{"compound": "SSe₃Sn₄Te₄", "space_group": "Cm, monoclinic", "method": "rVV10", "density of states within about 0.4 eV of the Fermi level [states/eV per atom]": 0.291, "energy of mixing from SnSTe and SnSeTe in the P21/m structure [meV/atom]": 0.603}